Computed values

compound, symmetry, system, method, remark, result
"InGaZnO₄ (amorphous, low density, 5.53 g/cm³)", -, "O atom (bonded to 2 Ga and 1 Zn; 2.66 Å from the defect) at an O vacancy (charge 0; the missing O was bonded to 2 Ga and 2 Zn; nearest metals Ga at 1.2 Å, Zn at 1.8 Å, Zn at 1.9 Å, Ga at 2.6 Å and Ga at 2.9 Å)", r2SCAN, not checked against measurements; a learned potential made the glass; with the core hole its sign may differ, initial-state O 1s binding-energy shift (relative to its element's mean in the defect-free film) 0.51 eV; initial-state O 1s binding-energy shift (relative to the same atom without the defect) 0.26 eV
alpha-quartz SiO2, P3221, "vacancy of O next to a vacancy of Si, charge +1, spin 1/2, about C1 symmetry, nucleus: Si with 4 O at 1.58 to 1.89 Å, 2.84 Å from the atom with the most spin", HSE06, this charge is never the stable one, net spin on the atom (in its Voronoi cell) -0.001 electrons; net s spin on the atom (in its PAW sphere) -0.001 electrons; net p spin on the atom (in its PAW sphere) -0.002 electrons; net d spin on the atom (in its PAW sphere) 0.001 electrons
SiCl₂F₂(ads) → SiCl₂F(ads) + F(ads) on Si-terminated Mo₃Si(110), -, -, r²SCAN+rVV10//rev-vdW-DF2, not checked against measurements, reaction energy (each species adsorbed separately) -0.62 eV
zinc-blende aluminum arsenide, -, "interstitial Ni atom, μ_i = μ_i(pure element) for every species", rev-vdW-DF2 with HSE06 band edges, a lower state may be missing; not checked against measurements, formation energy with Fermi level in mid gap 1.21 eV; most stable charge with Fermi level in mid gap 0.00 e
Ni at the coincidence interface of Cu(111) with N-terminated TiN(111), -, "most stable site, one solute atom per 0.66 nm², matched at 4:3 surface cells, rotated by 30°, TiN strained by -2.4% and -2.4%", r2SCAN, "an idealized interface, with no sites tried inside the TiN", shortest Ni-N distance from the solute 2.02 Å; shortest Ni-Cu distance from the solute 2.51 Å; shortest Ni-Ti distance from the solute 2.67 Å; Bader charge of the Ni solute 0.30 e; Hirshfeld magnetic moment of the Ni solute 0.23 μB; Voronoi volume of the Ni solute 10.6 Å³
a-Al₂O₃ (7.2 OH/nm²), -, "full inhibitor layer of acetic acid (bound by AcOH + OH* → C2H3O2* + H2O), surface cell area 1.11 nm², 5.4 molecules nm⁻²", ωB97M-V//r²SCAN+rVV10, r2SCAN+rVV10 missed its lab check on layers' densities and losses; one patch of a glass that a learned potential made; the full layer is unfavourable at 200 °C and 100 Pa; the slab has a lower form, mean reaction energy per molecule -0.38 eV; reaction energy of putting back the most weakly held molecule -0.05 eV
Mo, Im-3m, "free-standing 2.37 nm thick (100) film, 15 atomic layers, 300 K, current along [001]", r2SCAN, not checked against measurements, ballistic conductance per width (Fermi level shifted by -0.2 eV) 22.6 G₀/nm; ballistic conductance per width (Fermi level shifted by -0.1 eV) 22.4 G₀/nm; ballistic conductance per width (Fermi level shifted by +0.1 eV) 25.1 G₀/nm; ballistic conductance per width (Fermi level shifted by +0.2 eV) 28.2 G₀/nm
a-TiO₂ (4.1 OH/nm²), -, "reaction O-H* + RuO4 → O-RuO3(OH)*, at a gas pressure of 10 Pa, in a 1.46 nm² simulation cell", transition-state theory on optB88-vdW//r²SCAN+rVV10, "r2SCAN+rVV10 missed its lab check on sticking probabilities; one patch of a glass that a learned potential made; the product can fall back, so it assumes a further step that takes 1 s", "log10 of the net rate per site in s⁻¹, ignoring competing reactions (150 °C) -16.2; log10 of the net rate per site in s⁻¹, ignoring competing reactions (250 °C) -15.7; log10 of the net rate per site in s⁻¹, ignoring competing reactions (350 °C) -15.4; log10 of the net rate per site in s⁻¹, ignoring competing reactions (450 °C) -15.1"
tetragonal (P42/nmc) ZrO2, -, "clamped to the polar phase's (011) plane at -3% biaxial strain, in its own lowest orientation", r²SCAN+rVV10, this method missed its lab check, "mean static permittivity (at fixed strain) 33.4; static permittivity normal to the film (at fixed strain, with its fourfold axis at about 45° to the film's normal) 36.0; lowest principal static permittivity (at fixed strain) 17.3; middle principal static permittivity (at fixed strain) 36.8; highest principal static permittivity (at fixed strain) 46.1"
"vacancy-compensated Er-doped Pca2₁ Hf₀.₅Zr₀.₅O₂, Er on 6.25% of cation sites and vacancies on 1.56% of O sites", -, "film orientation (111), -2% biaxial strain, Hf₁₅Zr₁₅Er₂O₆₃ simulation cell, one quasi-random structure", LDA, not checked against measurements, lattice constant a 5.156 Å; lattice constant b 4.979 Å; lattice constant c 5.021 Å
sinoite (disilicon dinitride oxide), -, "C incorporated on the N sublattice, charge -1, atom: N with 3 Si at 1.70 to 1.75 Å, 2.8 Å from the defect", r2SCAN, -, Bader charge of N (ground state) -2.31 e; change in the Bader charge of N (from the perfect crystal) 0.00 e
CH3 adsorbed on N-terminated ε-TaN(10-11), -, -, rev-vdW-DF2, -, shortest bond from adsorbate C to surface Ta 2.18 Å; longest C-H bond length within the adsorbate 1.11 Å